Simulation summary

Within LAK, orthorhombic-I zirconia (remark: doubtful: it includes the strain energy of another functional's geometry) is found to have a formation enthalpy of -3.80 eV per atom. Experiment gives ZrO2 (monoclinic, P21/c) a formation enthalpy of -1100.6 kJ/mol (298 K).
Mg2Zn2STe3 in Pmm2 was studied in PBEsol, where its formation enthalpy equals -0.69 eV per atom.
Within MACE-MPA-0 (machine-learned potential), Rb2K2SeS4 in Cmm2 is found to have a formation enthalpy of -0.67 eV per atom.
Within PBE+D3(BJ), lanthanum tritelluride in Cmcm is found to have a formation enthalpy of -1.11 eV per atom.
thortveitite-type indium germanate was studied in PBE, where its formation enthalpy equals -1.59 eV per atom.
Within SevenNet-l3i5 (machine-learned potential), Ba2SrPbHf4O12 in I4/mmm is found to have a formation enthalpy of -3.17 eV per atom.
An isolated sheet of Si4SeS7 was studied in PBEsol (remark: doubtful: it includes the strain energy of another functional's geometry), where its formation enthalpy equals -0.63 eV per atom.
Within WC, magnesium tin selenide (MgSn3Se4) in Pm-3m is found to have a formation enthalpy of -0.66 eV per atom.
Within optB86b-vdW, molybdenum rhenium sulfide (MoReS4) in Pm (remark: doubtful: it includes the strain energy of another functional's geometry) is found to have a formation enthalpy of -0.74 eV per atom.
Si2CGe in Cm was studied in PBE (remark: doubtful: it includes the strain energy of another functional's geometry), where its formation enthalpy equals 0.33 eV per atom.
NaAg3Ge2S6 in P1 was studied in AM05 (remark: doubtful: it includes the strain energy of another functional's geometry), where its formation enthalpy equals -0.32 eV per atom.
AlB3As4 in P-43m was studied in PBEsol, where its formation enthalpy equals 0.08 eV per atom.